rev-vdW-DF2 predicts that the band of the Si-O stretch of O bonded to three Mg and Si (mixed with the symmetric Mg-O stretch of O bonded to three Mg and Si; one mode per cell) at the reacting site after the step O-H* + SiMe3(NMe2) → O-SiMe3* + HNMe2 on hydroxylated MgO(111) at a bridging-OH coverage of 13.1 per nm² (A_cell = 0.9 nm²) (remark: not checked against measurements; the product may have lower forms) has a per-cell infrared absorption intensity for light polarized normal to the surface of 130 km/mol. r²SCAN ΔSCF on r²SCAN+rVV10 geometries gives an F atom (in F5W; bonded to W; F-W 1.83 Å; one of 3 alike) of the adsorbed product of the step WF6 → WF5* + F* on clean (10-10) surface of GaN (1.01 nm⁻² coverage) (remark: its lab check passed, but had no case like this; the product may have lower forms; less sure, as electrons probably drifted into a level that the hole pulls down) a F 1s core ionization energy (relative to the vacuum level of the surface with no adsorbate, calibrated using one experimental peak) of 690.46 eV. HSE06 ΔSCF gives an O atom (bonded to 1 Si at 1.69 Å and 3 Hf at 2.31 to 2.53 Å; 4.6 Å from the defect's centre; 1.1 Å into the amorphous HfO2 from the SiO2/HfO2 interface nearest the channel's upper face) at an O vacancy (charge +2; 0.1 Å into the amorphous SiO2 from the SiO2/HfO2 interface nearest the channel's upper face) in a stack of HfO2/SiO2 bilayer on (001) silicon (remark: atoms' shifts narrowly missed their lab check; one small model of the interface; includes a wider rearrangement of the stack; a final state kept from drawing electrons into an empty level; includes this model's interface dipole) a ΔE_B(O 1s) relative to the average inside the defect-free amorphous SiO2 on the upper channel surface of 0.13 eV. detailed balance with unit sticking on RPBE//rev-vdW-DF2 predicts that BHCl2 on Rh(100) (remark: the same calculation in rev-vdW-DF2 missed its lab check on binding energies) has a common logarithm of the desorption rate coefficient k_des in s⁻¹ at 200 °C of 6.9, a common logarithm of the desorption rate coefficient k_des in s⁻¹ at 300 °C of 8.6 and a common logarithm of the desorption rate coefficient k_des in s⁻¹ at 400 °C of 9.7. r²SCAN gives a H interstitial defect neighboring a Si-on-Y substitution in cubic yttrium oxide (charge 0, C3 symmetry, local vibrational mode: the 4th highest of 4) (remark: its lab check passed, but had no case like this; the structure may be metastable in r2SCAN) a change in harmonic wavenumber when the defect's silicon-28 atom is replaced by silicon-30 of -3.8 cm^-1. rev-vdW-DF2 gives the band of the twist of CH2 bonded to two C (one mode per cell) at the reacting site after the step O-H* + O-Si(nPr)Cl2* → (O)2Si(nPr)Cl* + HCl (earlier: Si(nPr)Cl3 binds at O-H and loses Cl as HCl) on amorphous SiO2 with a surface OH density of 4.1 nm⁻² (A_cell = 1.5 nm²) (remark: not checked against measurements; one small patch, and a learned potential made the glass; the product may have lower forms) a per-cell infrared absorption intensity for light polarized normal to the surface of 0.0 km/mol. r²SCAN molecular dynamics gives one impact of a neutral 50 eV Ar atom on initially bare TiN(100), after adding 8.4 Cl per nm² (along the surface normal, aimed 0.1 Å off the outermost atom (Cl), line of flight 0.10 Å from Cl located 2.2 Å above the top and 0.10 Å from Ti at the top, substrate at 0 K, depths positive below the host's highest atom, negative above) (remark: one trajectory, not a mean) a kinetic energy carried by the projectile 45.4 fs into the trajectory of 1.43 eV, a kinetic energy carried by the projectile 70 fs into the trajectory of 1.37 eV, a kinetic energy carried by the projectile 94.6 fs into the trajectory of 1.44 eV, a kinetic energy carried by the projectile 119.5 fs into the trajectory of 1.52 eV, a kinetic energy carried by the projectile 164 fs into the trajectory of 1.56 eV and a kinetic energy carried by the projectile 186.5 fs into the trajectory of 1.56 eV. r²SCAN on r²SCAN+rVV10 geometries predicts that a surface Ir atom (bonded to 9 Ir, and to Mo of the adsorbate; 0.2 Å above the adsorbate-free surface's top heavy atom; one of 2 alike) beside the adsorbed product of the step MoCl4* → MoCl3* + Cl* (earlier: MoCl5 dissociates at its bond to Cl) on bare Ir(111) surface (0.98 nm⁻² coverage) (remark: the product may have lower forms) has a Bader charge on Ir in the ground state of -0.23 e and a Bader charge of Ir with the core hole (hole charge included) of -0.38 e. ωB97M-V/SMD//B3LYP-D4 gives H3PO4-induced splitting of Al(OH)2(H2O)-AsH2 (AlAs model cluster) at its Al–As bond under aqueous conditions (with 3 extra explicit water molecules and 1 M etchant, route where the new group first attaches to the metal) (remark: this method missed its lab check; the metal has fewer neighbors than in many solids, so may react far more easily than its film; the metal may hold too few waters; ωB97M-V's barriers on metals are below measured ones) an in vacuo electronic energy contribution to the free energy of activation at 25 °C of 5.2 kJ/mol, a solvation contribution to the Gibbs free energy of activation (implicit solvent, 25 °C) of 56.3 kJ/mol, a ΔZPE term of the free-energy barrier ΔG‡ at 25 °C of -11.2 kJ/mol, a thermal correction to ΔH‡ at 25 °C (ZPE not included) of -3.8 kJ/mol and an entropic contribution (−TΔS‡) to the Gibbs free energy of activation at 25 °C of 9.6 kJ/mol. HSE06//r²SCAN+rVV10 predicts that the removal of one surface atom as SrCl2(g) on reconstructed hydroxylated tetragonal SrTiO3(001) with SrO termination, μ2-OH bridging two Sr plus lattice OH, after adsorption of 6.6 HCl/nm² (A = 1.21 nm² per surface cell) (remark: not checked against measurements; a rebuilt layer, which a real surface needn't reach; an upper bound) has a removal energy of the most easily removed site found, with surface species providing any ligands of 3.46 eV. r²SCAN gives an In atom (bonded to 6 O; 3.89 Å from the defect) at an O vacancy holding one H (charge +1; as H on metal; the missing O was bonded to 1 In, 2 Ga and 1 Zn; nearest metals Ga at 1.8 Å, Zn at 2.2 Å, In at 2.4 Å, Ga at 3.1 Å and Zn at 3.5 Å) in In-Ga-Zn oxide (amorphous, 2:3:1 metal atomic ratio) (remark: such values missed their lab check, which had only other elements; a learned potential made the glass; includes a lasting rearrangement of the glass) a ¹¹⁵In NQCC (C_Q) of 210 MHz and an asymmetry η_Q of the quadrupole coupling tensor of 0.36. r²SCAN+rVV10 + transition-state theory with a kT/h prefactor gives an O vacancy near the interface of SiO2 on the polar faces of Al0.25Ga0.75N (3.0 Å into the amorphous SiO2 from interface 1, the metal face, (0001), of Al0.25Ga0.75N against SiO2, total charge 0, reaction: Si-Si + H2O → Si-OH + H-Si) (remark: one path at one site in one model; may include a change elsewhere in the stack; not checked against measurements) an order of magnitude, log10(k/s⁻¹), of the forward rate with zero-point vibrational energy correction at 125 °C of -28.1, an order of magnitude, log10(k/s⁻¹), of the forward rate with zero-point vibrational energy correction at 400 °C of -11.1, a log10 of the ZPE-corrected reverse rate constant in s⁻¹ at 125 °C of -21.0 and a log10 of the ZPE-corrected reverse rate constant in s⁻¹ at 400 °C of -6.9. ωB97M-V/C-PCM//B3LYP-D4 predicts that the aqueous cleavage of the Mo-O bond of MoO2(OH)-OMoO2OH (a cluster model of MoO3) by H3PO4 (2 further explicit waters, etchant at 1 mol/L, a path on which the metal first binds the new group) (remark: this method missed its lab check; includes the metal's uptake of water; the metal may hold too few waters; forms with a further bridge, which can be much lower, were left out) has a relative Gibbs energy of the pre-reactive complex (25 °C, separated reactants as zero) of -9.6 kJ/mol, a Gibbs energy of activation for TS1 measured from the separated reactants (Mo-O formation and H transfer, 25 °C) of 6.1 kJ/mol, a G(first intermediate) − G(separated reactants) at 25 °C (intermediate with the bond intact and a new non-water group on the metal) of -42.6 kJ/mol, a Gibbs free energy of the second transition state (H transfer) relative to the separated reactants at 25 °C of -7.6 kJ/mol, a Gibbs free energy change at 25 °C from the separated reactants to the second intermediate, with the bond intact and a new non-water ligand on the metal center of -14.5 kJ/mol and a Gibbs energy ΔG of the Mo–O bond-breaking transition state TS3 at 25 °C referenced to infinitely separated reactants of 13.6 kJ/mol. r²SCAN+rVV10 gives a shorted capacitor of wurtzite AlN (0001) between Ti-ended TiN(111) electrodes (8 cation planes thick, rock-salt TiN strained to fit the film, abrupt single-domain model, with 1 N added for each outermost cation at its top interface, polarized away from the top interface, planes counted from the interface that the polarization points away from) (remark: not checked against measurements; an electrode reconstructed) a mean Bader charge per cation in cation plane 1 of 2.39 e, a mean Bader charge per cation in cation plane 2 of 2.40 e, a mean Bader charge per cation in cation plane 3 of 2.40 e, a mean Bader charge per cation in cation plane 4 of 2.40 e, a mean Bader charge per cation in cation plane 5 of 2.40 e and a mean Bader charge per cation in cation plane 6 of 2.40 e. r²SCAN+rVV10 gives EtCOOH adsorbed on bare monoclinic HfO2(-111) (0.76 intact molecules per nm²) (remark: at best metastable, as a reacted form is lower in r2SCAN+rVV10; a bond of the surface opens) an E_ad (negative values indicate attraction to the surface) of -2.06 eV. HSE06-D3(BJ)//r²SCAN+rVV10 gives the reaction MnH* + Cl* → Mn vacancy + MnHCl(g) at a top Mn atom (originally bonded to 5 Cl) on (10-14)-oriented MnCl2 surface (A = 1.58 nm² per surface cell) (remark: not checked against measurements) an energy to desorb the etch product of 2.70 eV. HSE06 gives a Fe-on-Sn substitution in rutile tin dioxide (net magnetization 3 μB (q = +1), 4 μB (q = 0)) a (0/+) thermodynamic transition level above the valence band edge of 0.59 eV and a (0/+) thermodynamic transition level below the conduction band edge of 2.27 eV. HSE06-D3(BJ)//r²SCAN+rVV10 gives the etch step *LaBr2 + HBr(g) → *LaBr2-Br + H (on 1 O), where Br is shared with La (HBr splitting its H-Br bond; once the site has reacted with 2 HBr) on bare hexagonal La2O3(0001) (1.20 nm² cell) (remark: not checked against measurements; a barrierless path may exist; a lower path may exist; the saddle may be that of another motion) an E(TS) − E(adsorbed reactants) of 0.02 eV, a TS energy relative to isolated reactants of -0.42 eV and a reverse barrier height of 2.01 eV. r²SCAN predicts that an Al vacancy neighboring a Sc-on-Al substitution in 2H-aluminum nitride (net spin moment: 1 μB for charge -2, 0 μB for charge -3, metastable defect configuration for charge -2) (remark: this method missed its lab check) has a (3-/2-) thermodynamic transition level above the valence band edge of 2.27 eV and a (3-/2-) thermodynamic transition level below the conduction band edge of 2.64 eV. r²SCAN predicts that a near-interface O vacancy in a-SiO2/β-Ga2O3(-201) (1.5 Å into the amorphous SiO2 from interface 1, total charge 0, reaction: among the atoms of Si-Si + H2O, a step that breaks Ga-O and O-H and forms Si-H and Si-O) (remark: one path at one site in one model; a more direct path may be much lower; an end point may not be fully relaxed; may include a change elsewhere in the stack; more than one step, with one saddle converged; the path dips below its start; the path dips below its end; only H's modes are counted; not checked against measurements) has a zero-point energy correction to the forward activation energy, with hydrogen of -0.238 eV, a ZPE(TS) − ZPE(initial state), D isotope of -0.169 eV, a ΔE_ZPE,rev (H) of -0.159 eV, a zero-point vibrational energy correction to the reverse activation barrier, deuterium isotope of -0.113 eV, a ZPE(final state) − ZPE(initial state), H isotope of -0.079 eV and a change in reaction energy due to zero-point energy, deuterated of -0.056 eV. r²SCAN gives a Ga atom (bonded to 4 O; 2.70 Å from the defect) at interstitial H (charge -1; as H on metal; nearest metals Zn at 1.6 Å, Ga at 1.8 Å, Ga at 2.7 Å, Ga at 2.8 Å and Ga at 2.8 Å) in amorphous Ga-Zn-O with Ga:Zn = 5:1 (remark: not checked against measurements; a learned potential made the glass; usually not the lowest form at this charge; without the cell's charged background, about 0.2 eV higher per unit of positive charge; with the core hole its sign may differ) an initial-state contribution to the Ga 1s binding energy shift from the average over Ga atoms in the defect-free film of 0.03 eV and a Ga 1s binding energy shift without final-state effects, relative to the same atom in the absence of the defect of -0.04 eV. r²SCAN gives P on Si's site next to Si on Hf's site in HfSiO4 (space group I41/amd) (charge -1) a q_Bader(O) for one atom 0.8 Å from the defect center of -1.47 e, a q_Bader(Si) for one atom 2.0 Å from the defect center of 1.75 e, a q_Bader(O) for one atom 2.4 Å from the defect center of -1.48 e, a q_Bader(O) for one atom 2.6 Å from the defect center of -1.47 e, a q_Bader(Si) for one atom 2.8 Å from the defect center of 3.19 e and a Bader charge on a single O atom at 2.8 Å from the defect centre, the lower of 2 distinct values there of -1.58 e. optB88-vdW on rev-vdW-DF2 geometries predicts that an ordered monolayer of the carboxylic acid C7H6O2 (R-COOH → RCOO* + H*, R = phenyl, H* on a surface anion) on bare monoclinic ZrO2(001) substrate (molecular coverage 2.48 nm⁻², 2 per periodic cell) (remark: not checked against measurements; the surface may rebuild to a lower form; includes a rearrangement of the surface) has a reaction energy per molecule relative to the uncoated surface and gas-phase molecules (negative = favorable) of -2.91 eV. ωB97M-V/SMD//B3LYP-D4 with no outer waters gives the aqueous conversion of [Y(C4H5O6)(H2O)6]²⁺ (dodecahedral, singlet, ligand bound by 1 alcohol OH and 1 carboxyl O, protonated at alcohol O, carboxyl O and coordinated alcohol O) to [Y(C4H5O6)(H2O)5]²⁺ (dodecahedral, singlet, ligand bound by 2 alcohol OH and 1 carboxyl O, protonated at carboxyl O and coordinated alcohol O ×2) (balanced by liquid water; ligand, in any protonation state: L-tartrate) (remark: not checked against measurements) a ΔG° at 25 °C of 11.7 kJ/mol. r²SCAN on HSE06 geometries gives C on B's site next to C on N's site in BN (space group F-43m) (charge +1, spin 1/2, about Cs symmetry) an integrated spin density summed over all B sites of 0.10 electrons, an integrated spin density summed over all C sites of 0.24 electrons and an integrated spin density summed over all N sites of 0.66 electrons. HSE06 predicts that a H interstitial defect neighboring a Ga vacancy in zinc-blende gallium phosphide (charge 0, spin 1, about C3v symmetry, nucleus: P with 1 H at 1.41 Å and 3 Ga at 2.36 Å, 3.94 Å from the atom with the most spin) (remark: the isotropic part lacks core polarization) has an eigenvalue of A(³¹P) closest to zero of -11.5 MHz, a ³¹P A-tensor principal component of second-largest magnitude of -11.5 MHz and a ³¹P HFC A_zz (principal value of largest magnitude) of -14.5 MHz. HSE06 gives an O-on-C substitution neighboring a Mg-on-Si substitution in 4H-silicon carbide (4H polytype, charge -1, spin 1/2, on the hexagonal site of C and the quasi-cubic site of Si, about Cs symmetry, nucleus: Mg with 1 O at 2.05 Å and 3 C at 2.07 to 2.10 Å, part of the defect, 3.42 Å from the atom with the most spin) a C_Q(²⁵Mg) of 13.7 MHz, an asymmetry of the EFG tensor of 0.22 and an atomic spin population (Voronoi partitioning) of 0.003 electrons. HISS gives a regular O atom near the interface of HfO2 on Si(001) (1.2 Å into the amorphous HfO2 from interface 2, the lower (001) face of Si against HfO2, total charge +1, reaction: H in a bond of the channel → H on the interface's O) (remark: one path at one site in one model; not checked against measurements) a reverse reaction barrier of 2.08 eV. r²SCAN gives an O atom (bonded to 3 In; 3.61 Å from the defect) at an O vacancy holding two H (charge +2; as one H on metal and a hydroxyl; the missing O was bonded to 3 In and 1 Zn; nearest metals In at 2.1 Å, In at 2.2 Å, Zn at 2.7 Å, In at 2.7 Å and Zn at 2.9 Å) in In-Ga-Zn oxide (amorphous, 3:1:1 metal atomic ratio) (remark: not checked against measurements; a learned potential made the glass; without the cell's charged background, about 0.2 eV higher per unit of positive charge; with the core hole its sign may differ) an initial-state contribution to the O 1s binding energy shift from the average over O atoms in the defect-free film of 0.06 eV and an O 1s binding energy shift without final-state effects, relative to the same atom in the absence of the defect of 0.39 eV. r²SCAN with HSE06 band edges gives an Au interstitial defect in HZO (space group P-1, triclinic) (chemically ordered alloy) (remark: a lower state may be missing; spin-orbit coupling matters here, and is left out; less sure for a partly filled d or f shell; the carriers may be the host's own; an unsure finite-size correction; the host's gap may be too narrow) a (+/3+) thermodynamic transition level above the valence band edge of 2.11 eV and a (+/3+) thermodynamic transition level below the conduction band edge of 3.27 eV. rev-vdW-DF2 gives a 4-atom Fe cluster on Si(111), with one CH3 on each top Si atom (lowest form found, unreacted with the surface) (remark: the same calculation in r2SCAN+rVV10 missed its lab check; may include a change of the surface itself; an atom lies within the surface; the lowest form lies wholly beneath the top layer; a cluster reacted with the surface in this method; the flat form isn't level) a binding energy per atom relative to isolated adatoms (positive = bound) of 0.50 eV, an energy to remove one atom from the cluster as an isolated adatom of 1.22 eV, an energy per atom relative to the bulk metal of 1.20 eV, an E_b = (E_slab + n E_atom − E_cluster/slab)/n of 3.84 eV and a fragmentation energy into adsorbed clusters of 2 and 2 atoms of 1.54 eV. RPBE on rescaled rev-vdW-DF2 geometries gives H in place of one Co atom 4.0 Å below the ferromagnetic Co(0001) surface (H sits at the side of the vacancy, whose formation is included) (remark: the same calculation in rev-vdW-DF2 missed its lab check on pure metals) a substitution energy of H for Co, H from gaseous ½ H2, Co returned to ferromagnetic solid Co of 1.85 eV.